Calculated properties

orthorhombic Lu2Ba2O5 [Ima2], neutral interstitial lithium (Li_i), 36-site supercell, all Δμ = 0 relative to the elemental phases; DFT (r2SCAN) (remark: doubtful); formation energy: 0.95 eV
orthorhombic W2CaB6 [Immm], neutral antisite calcium on the tungsten sublattice (Ca_W), 27-site supercell, all Δμ = 0 relative to the elemental phases; DFT-PBEsol; formation energy: 3.63 eV
monoclinic ZnBa2AsSb [P21/m], neutral missing arsenic atom (v_As), 30-site supercell, all Δμ = 0 relative to the elemental phases; DFT-PBEsol (remark: doubtful: it relaxed to a cell whose proportions differ from the given one's by over 8%); formation energy: 2.13 eV
monoclinic AlGa5As5Sb [Pm], neutral interstitial oxygen (O_i), 24-site supercell, all Δμ = 0 relative to the elemental phases; DFT (LDA) (remark: doubtful: it includes the strain energy of another functional's geometry); formation energy: -2.26 eV